Computed values

r2SCAN+rVV10 predicts that the reaction O-H* + O-AlMe2* → (O)2AlMe* + CH4 (later ligand exchange; following O-H* + AlMe3 → O-AlMe2* + CH4; the grafted Al is bonded to one O and one OH of the surface) on hydroxyl-covered α-Al2O3(0001) surface bearing 15.3 bridging OH groups nm⁻² (slab model with a 1.37 nm² lateral cell) has a d(Al-O) of the new bond, product of 1.75 Å.
r2SCAN+rVV10 predicts that the reaction O-SiMe3* + [AlMe2(OiPr)]2 → O-Al2Me3(OiPr)2* + SiMe4 (inhibitor's displacement; following O-H* + SiMe3(NMe2) → O-SiMe3* + HNMe2; the grafted Si is bonded to one O of the surface) on α-cristobalite SiO2(101) surface with a single-silanol density of 4.9 nm⁻² (slab model with a 1.63 nm² lateral cell) has a d(Al-O) of the new bond, product of 1.74 Å.